DFT results

Task: estimate the r2SCAN meta-GGA result for an aluminum-on-titanium substitution in Ti3Se4 (No. 176) (1 in 12).
Answer: average DOS within approximately ±0.4 eV of the Fermi level 0.620 states/eV per atom

Q: What does MACE-MPA-0 (machine-learned potential) give for a scandium-on-hafnium substitution in Hf2PdCu (No. 123) (1 in 16)?
A: The energy of substitution is -0.44 eV.

Q: What does HSE06 hybrid DFT give for a cobalt-on-germanium substitution in A15 Nb3Ge (No. 223) (1 in 8)?
A: The energy of substitution is 2.34 eV.

Task: estimate the DFT (PBEsol) result for the Cd3Zn2SeTe4 (010) surface (No. 44) (8.8 Å film).
Answer: VBM depth below vacuum 5.20 eV

Task: estimate the DFT (PBEsol) result for CdHg2Zn3Te6 (No. 157).
Answer: ρ_calc 6.563 g/cm³, mean nearest-neighbour distance 2.682 Å, a 7.671 Å, cell parameter along the c axis 7.325 Å, average distance from Cd to its 4 nearest neighbors 2.779 Å and average distance from Hg to its 4 nearest neighbors 2.789 Å

Q: What does r²SCAN+rVV10 give for the VCoSi (11-20) surface (No. 166) (7.5 Å film) (remark: doubtful)?
A: The net magnetization is 0.33 μB per atom.

Q: What does HSE06 hybrid DFT give for a neutral native gallium interstitial in Ca2ZnGa6 (No. 12) (36-atom cell, from the pure elements) (remark: doubtful: it includes the strain energy of another functional's geometry)?
A: The formation enthalpy is 1.47 eV.

Task: estimate the SevenNet-l3i5 (machine-learned potential) result for Mn5Ga6 (No. 71).
Answer: Voigt–Reuss–Hill shear modulus 37.78 GPa, E_Hill 99.51 GPa, Voigt-Reuss-Hill Poisson ratio ν_VRH 0.317, polycrystalline longitudinal sound velocity 4.299 km s⁻¹, polycrystalline transverse sound velocity 2.225 km s⁻¹ and Debye temperature from elastic wave velocities 309.9 K

Task: estimate the DFT-LDA result for the UAu2Al2 (110) surface (No. 67) (4.3 Å film) (remark: not the ground state).
Answer: calculated E_g 0.00 eV

Task: estimate the r²SCAN+rVV10 result for a 2D sheet of Mn2GeI6 (No. 162) (1 layer) (remark: not the ground state).
Answer: maximum atom-resolved spin moment 4.633 Bohr magnetons

Task: estimate the HSEsol result for a (110) film of PtPdCu2 (about 8 Å thick, with Ag for the outermost Cu).
Answer: workfunction 4.94 eV

Q: What does r²SCAN+rVV10 give for the IrSbS (010) surface (No. 29) (18.1 Å film)?
A: The EA is 4.60 eV.

Task: estimate the r2SCAN meta-GGA result for Mg2Hg2SeS3 (No. 6) (remark: doubtful).
Answer: reciprocal of the direction-averaged inverse hole effective mass 0.679 m0

Task: estimate the HISS result for the hexagonal ZrO (10-10) surface (7.6 Å film) (remark: doubtful: it includes the strain energy of another functional's geometry).
Answer: surface energy 2.66 J/m^2

Q: What does DFT (PBEsol) give for YZr2N3 (No. 139)?
A: The average DOS within approximately ±0.4 eV of the Fermi level is 0.263 states/eV per atom.

Q: What does HSE12 give for LaAlTaNbO8 (No. 3)?
A: The calculated E_g is 5.58 eV.

Task: estimate the rev-vdW-DF2 result for YFeI (No. 12).
Answer: net magnetization 0.34 μB per atom

Q: What does HSE06 hybrid DFT give for the V2Co2Au (100) surface (No. 127) (13.6 Å film)?
A: The workfunction is 4.14 eV.

Task: estimate the HSE06 hybrid DFT result for a (100) film of PdAuSn6Sb2 (about 12 Å thick (on the ordered crystal's own axes), with Bi for the outermost Sn).
Answer: average DOS within approximately ±0.2 eV of the Fermi level 0.402 states/eV per atom

Task: estimate the DFT (PBEsol) result for the (001) surface of MgHfSb (P4/nmm) (7.3 Å film).
Answer: calculated E_g 0.00 eV

Q: What does HSE06 hybrid DFT give for the Pb2SnSSe2 (11-20) surface (No. 164) (8.5 Å film)?
A: The EA is 3.26 eV.

Q: What does HSE06 hybrid DFT give for BaSr3Sb4H4 (No. 1) (remark: doubtful: it includes the strain energy of another functional's geometry)?
A: The heat of formation is -0.68 eV per atom.

Task: estimate the DFT-LDA result for a neutral native titanium interstitial in Ti4C2AsP (No. 187) (32-atom cell, from the pure elements) (remark: doubtful: it includes the strain energy of another functional's geometry).
Answer: formation enthalpy 2.83 eV

Q: What does BLYP give for a neutral Ga interstitial in La2Au4Ga3Sb (P-4m2) (30-atom cell, from the pure elements) (remark: doubtful: it includes the strain energy of another functional's geometry)?
A: The formation enthalpy is 2.20 eV.

Task: estimate the r2SCAN meta-GGA result for P substituting for Si in epsilon-FeSi (P213) (1 in 16) (remark: doubtful: the moment doesn't fit the electron count, so bands are partly filled on this k-mesh).
Answer: calculated HOMO-LUMO gap 0.000 eV

Task: estimate the PET-OMat-S (machine-learned potential) result for Mn2SnF6 (P-31m).
Answer: elastic constant C44 28.80 GPa, Voigt-Reuss-Hill Poisson ratio ν_VRH 0.343, polycrystalline longitudinal sound velocity 4.700 km s⁻¹, polycrystalline transverse sound velocity 2.301 km s⁻¹ and Debye temperature from elastic wave velocities 307.3 K

Task: estimate the HSE06 hybrid DFT result for the LaAg8Te6 (10-11) surface (No. 148) (12.6 Å film).
Answer: average DOS within approximately ±0.2 eV of the Fermi level 0.291 states/eV per atom

Task: estimate the r2SCAN meta-GGA result for the (001) surface of ThPo2Br2 (C2/m) (6.7 Å film).
Answer: EA 4.10 eV

Q: What does DFT (PBEsol) give for La3Li3Bi3Sb (Cc)?
A: The ρ_calc is 7.795 g/cm³, the mean nearest-neighbour distance is 2.854 Å, the a is 10.04 Å, the lattice parameter b is 14.21 Å, the cell parameter along the c axis is 8.682 Å and the lattice parameter β (conventional cell) is 125.3 °.

Task: estimate the MACE-MPA-0 (machine-learned potential) result for Mg4Rh2PtAu (No. 166).
Answer: elastic constant C44 36.83 GPa, Voigt-Reuss-Hill Poisson ratio ν_VRH 0.328, polycrystalline longitudinal sound velocity 4.257 km s⁻¹, polycrystalline transverse sound velocity 2.155 km s⁻¹ and Debye temperature from elastic wave velocities 286.4 K

Task: estimate the DFT (PBEsol) result for a neutral Sc vacancy (next to 3 As and 3 S) in Sc6As3SeS2 (C2/m) (36-atom cell, from the pure elements).
Answer: formation enthalpy 2.69 eV

Q: What does r²SCAN+SOC give for the (110) surface of Sc4Te4Se (C2/m) (11.3 Å film)?
A: The workfunction is 3.72 eV.